First-principles data

Formula, Space group, System, Method, Remark, Orientationally averaged effective hole mass (harmonic average) [m₀], experiment
CO2, Pbcn, -, LDA, -, 2.508, -
C18Cl12, C2/c, -, r2SCAN+D3(BJ), -, 6.005, -
Sb3AuO6, P2/m, -, PBEsol, doubtful: the gap is so narrow that the bands may be inverted, 1.696, -
GaCo2Nb2As, I-42d, cell parameters taken from Nb2Co2GaSb, PBEsol, -, 0.417, -
SiC, I-4, -, PBEsol, doubtful, 0.588, "SiC (alpha, wurtzite, P63mc): hole mass 1 m_e (300 K)"
SnPSe, Pnna, -, r2SCAN+rVV10, -, 0.515, -
C8H6S2, P21/c, under uniaxial strain of -1.5% in the [001] direction, PBEsol+D3(BJ), -, 5.458, -
In2Sc2Y3N7, I4/mmm, -, PBEsol, doubtful: the gap is so narrow that the bands may be inverted, 0.373, -